Simulation summary

At the r²SCAN+rVV10 level, Y3Pd2Zn in P4/mmm, tetragonal shows a density of states N(E) averaged over approximately EF ± 0.4 eV of 0.635 states/eV per atom.
At the HSE06 level, KLaS2 in R-3m, rhombohedral shows an enthalpy of formation of -2.11 eV/atom.
At the r²SCAN+SOC level, the Ta_Sc defect in CrB-type ScSi (site fraction 1/14) (remark: doubtful: it includes the strain energy of another functional's geometry) shows a substitutional energy of 1.00 eV.
According to PBEsol, the (0001) surface of Ti4Al3 in P63/m (4.5 Å film) has a surface energy of 1.91 J/m2.
At the PBEsol level, a (001)-oriented surface of Ca2AgN in Cmcm, orthorhombic (14.6 Å thick layer) shows a work function φ of 2.93 eV.
At the OFR2 level, Ru3Rh2Co5 in P3m1, trigonal shows a density of states N(E) averaged over approximately EF ± 0.4 eV of 1.151 states/eV per atom, a spin polarisation near the Fermi level of -6.71 % and a maximum site-projected spin moment of 1.789 μ_B.
At the r²SCAN level, the O_i^0 defect in TiTaW2 in F-43m, cubic (calculated in a cell of 32 atoms) shows a density of states N(E) averaged over approximately EF ± 0.4 eV of 0.918 states/eV per atom.
According to rVV10, the Pb_Bi defect (site 1 of 2) in Bi2InSb3Te9 in P3m1, trigonal (site fraction 1/6) has a substitutional energy of 0.11 eV.
At the PBEsol level, the Ti_Sc defect (site 2 of 2) in ordered Sc0.8Ga0.2N in I4/mmm, tetragonal (site fraction 1/20) shows a substitutional energy of 0.09 eV.
According to HSE06, V2In in I4/mmm, tetragonal has a density of states N(E) averaged over approximately EF ± 0.2 eV of 0.447 states/eV per atom and an average band velocity magnitude at EF of 5.391 10⁵ m/s.
At the PBEsol level, a (001)-oriented surface of ScMnGe in P4/nmm, tetragonal (13.4 Å thick layer) shows a surface energy of 1.03 J/m2.
According to HSE06, a (010)-oriented surface of Tl3SeF in P2_1/m, monoclinic (8.4 Å thick layer) has an ionisation energy of 4.66 eV.